Simulation summary

* Co2Tl3F7 [C2]: r²SCAN+U+rVV10 shifted to the HSE06 gap E_onset (direct absorption, α = 1/μm) 4.58 eV, computed excess of the optical onset over the energy gap 0.28 eV, E_onset (direct absorption, α = 10/μm) 5.04 eV, 589 nm absorption coefficient due to k-conserving transitions 0.00 per μm, ideal PCE at 0.5 μm absorber thickness (direct transitions only) 0.0 %
* Na2Tl(CO3)(PO4) [P21/m]: r²SCAN shifted to the HSE06 gap E_onset (direct absorption, α = 1/μm) 4.31 eV, computed excess of the optical onset over the energy gap 1.34 eV, E_onset (direct absorption, α = 10/μm) 4.91 eV, 589 nm absorption coefficient due to k-conserving transitions 0.00 per μm, ideal PCE at 0.5 μm absorber thickness (direct transitions only) 0.7 %